Computed values

a mean-field microkinetic model on optB88-vdW//rev-vdW-DF2 (worse than guessing on published processes) predicts that thermal ALD of HfSi from the precursor HfCl4 with SiH4 as second and H2 as third reactant on Si-terminated HfSi(210) (axes b < c < a) (doses: 10 Pa for 2 s then 100 Pa for 10 s then 100 Pa for 10 s, with 5 s purges) (remark: this model missed its lab check; some by-products' volatility is assumed; no growth of HfSi; that may be false, as this functional puts deposition too far uphill) has a net Hf growth per cycle at 100 °C of 0.00 atoms/nm², a net Si growth per cycle at 100 °C of 0.00 atoms/nm², a net Hf growth per cycle at 200 °C of 0.00 atoms/nm², a net Si growth per cycle at 200 °C of 0.00 atoms/nm², a net Hf growth per cycle at 300 °C of 0.00 atoms/nm² and a net Si growth per cycle at 300 °C of 0.00 atoms/nm².
a mean-field microkinetic model on rev-vdW-DF2 (worse than guessing on published processes) predicts that thermal ALD of HfN on Hf/N-terminated HfN(100) from Hf(N(CH3)2)4, then NH3, then H2 (doses: 10 Pa for 2 s then 100 Pa for 10 s then 100 Pa for 10 s, with 5 s purges) (remark: this model missed its lab check; the model lacks some of a nitride's states, so a lack of growth may be false; growth from the precursor alone may be false; the model has no sink for the precursor's carbon, so any that stays limits growth; self-limited growth, off the film's composition, with solid C favoured) has a net Hf growth per cycle at 300 °C of 1.2 atoms/nm² and a net N growth per cycle at 300 °C of 1.6 atoms/nm².